Calculated properties

r²SCAN gives an As₂Mg(100) slab (space group Pna2₁, orthorhombic) a surface energy of 0.43 J/m².
r²SCAN+U gives CaV3O5 (space group P21/m) a net moment of 0.00 μB per atom.
r²SCAN predicts that As₄CdIn₂Sn (space group I4̄2m, tetragonal) has an energy of formation of -0.29 eV per atom.
HSE gives perovskite CrO₃Tl a calculated band gap of 1.33 eV.
r²SCAN predicts that ITcY (space group R3̄m, rhombohedral) has a shear modulus of 14 GPa and a Young's modulus of 37 GPa.
HSE gives GaAsO₄·H₂O (space group P1̄, triclinic) a calculated band gap of 4.84 eV.
r²SCAN predicts that Mo₁₅S₁₉ (space group P6₃/m, hexagonal) has a density of 4.81 g/cm³, an energy above competing phases of 73 meV/atom, a cohesive energy of 4.88 eV/atom and a states at Fermi level of 0.52 per eV per atom.
r²SCAN predicts that C₆H₁₂PN₃ (space group R3m, rhombohedral) has a bulk modulus of 8 GPa.
r²SCAN+U gives Al₄Mn₃O₁₂Y (space group Im3̄, cubic) a density of 4.98 g/cm³ and an energy above competing phases of 3 meV/atom.
HSE gives In₂SeSn (space group I4̄2d, tetragonal) a calculated band gap of 0.00 eV.
AFQMC on cohesion (with the RPA's size correction) predicts that Ca₂F₂S (space group P3̄m1, trigonal) has a cohesive energy by AFQMC of 5.144 eV per atom and a share of the cohesive energy that comes from correlation of 24 %.
r²SCAN+rVV10 predicts that AsTe₅ (space group P3̄m1, trigonal) has an energy of formation of 0.08 eV per atom.